formula	case	functional	remark	d(Se–Si_surf) [Å]	shortest Se–Ni_surf bond distance [Å]	distance from Se to the farthest surface Ni atom bonded to it [Å]	height h above the top non-H atom of the adsorbate-free slab [Å]
NiSi(010) (clean surface, Pnma indexing, b = shortest axis)	Se atom (bonded to Si and 2 Ni of the surface) of reacted H2Se (split into Se (on Ni and Si) and 2 × H (on Si)), surface coverage 0.89 nm⁻²	r2SCAN+rVV10	the thin slab distorts; the surface is metastable, as it has a lower form; other products may be lower	2.35	2.37	2.45	1.7